Computed values

Q: What does hybrid DFT (HSE06) give for the Cl–N complex (Cl(C)–N(i)) in 4H-SiC (4H polytype, charge -1, spin 1/2, on the hexagonal site of C, about Cs symmetry, nucleus: C with 4 Si at 1.83 to 1.90 Å, 1.9 Å from the atom with the most spin, mean of 3 alike)?
A: The smallest-magnitude principal component of the carbon-13 HFC tensor is 49.4 MHz, the A(¹³C) principal value (second largest in magnitude) is 49.6 MHz, the principal ¹³C hyperfine coupling constant of largest magnitude is 63.4 MHz and the core-polarization contribution to the ¹³C isotropic hyperfine coupling constant is -3.68 MHz.

Q: What does hybrid DFT (HSE06) give for the C–Cu complex (C(O)–Cu(i)) in low quartz (SiO2) (charge +2, spin 1/2, about C1 symmetry, nucleus: C with 2 Si at 1.84 to 1.85 Å and 1 Cu at 2.11 Å, part of the defect and with the most spin) (remark: may be spin-contaminated)?
A: The smallest-magnitude principal component of the carbon-13 HFC tensor is -25.3 MHz, the A(¹³C) principal value (second largest in magnitude) is 97.8 MHz, the principal ¹³C hyperfine coupling constant of largest magnitude is 211 MHz and the core-polarization contribution to the ¹³C isotropic hyperfine coupling constant is -135 MHz.

Q: What does hybrid DFT (HSE06) give for the C–Zn complex (C(Al)–Zn(Al)) in alpha-Al2O3 (charge +2, spin 1, about C1 symmetry, nucleus: C with 3 O at 1.28 to 1.30 Å, part of the defect, 2.81 Å from the atom with the most spin)?
A: The smallest-magnitude principal component of the carbon-13 HFC tensor is -0.32 MHz, the A(¹³C) principal value (second largest in magnitude) is -0.83 MHz, the principal ¹³C hyperfine coupling constant of largest magnitude is 1.00 MHz and the core-polarization contribution to the ¹³C isotropic hyperfine coupling constant is -0.06 MHz.

Task: estimate the hybrid DFT (HSE06) result for Mo on a lattice site (Mo(C)) in cubic diamond (C) (charge +1, spin 1/2, about C2v symmetry, nucleus: C with 4 C at 1.52 to 1.55 Å, 3.91 Å from the atom with the most spin, mean of 4 alike).
Answer: smallest-magnitude principal component of the carbon-13 HFC tensor 1.55 MHz, A(¹³C) principal value (second largest in magnitude) 1.61 MHz, principal ¹³C hyperfine coupling constant of largest magnitude 3.31 MHz and core-polarization contribution to the ¹³C isotropic hyperfine coupling constant -0.26 MHz

Q: What does hybrid DFT (HSE06) give for the C–C complex (C(N)–C(N)) in AlN (charge +3, spin 1/2, about Cs symmetry, nucleus: C with 1 C at 1.34 Å and 2 Al at 2.05 to 2.24 Å, part of the defect and with the most spin)?
A: The smallest-magnitude principal component of the carbon-13 HFC tensor is -6.33 MHz, the A(¹³C) principal value (second largest in magnitude) is -7.35 MHz, the principal ¹³C hyperfine coupling constant of largest magnitude is 86.0 MHz and the core-polarization contribution to the ¹³C isotropic hyperfine coupling constant is -34.9 MHz.